When the zirconium indium boride Zr2InB2 in Cmmm is calculated with r2SCAN, the mean imaginary part of the interband dielectric function from 800 to 2500 nm is 20.

When F5KSi in Imm2 is calculated with r2SCAN, the b-axis electron effective mass is 0.62 m₀, the conduction-band effective mass along c is 0.64 m₀ and the me* along a is 0.66 m₀.

We ran r2SCAN on GdVO2(SeO3)2 in P21/m and found that its heat of formation is -1.99 eV atom⁻¹.

When K3O8P2Pu in P21/m is calculated with r2SCAN+U, the local magnetic moment on Pu is 4.46 μ_B.